Simulation summary

amorphous HfSiO4 on 4H-SiC | r2SCAN (remark: a learned potential made the glass) | dielectric film density: 5.17 g/cm3 | gate dielectric optical permittivity ε_opt: 2.93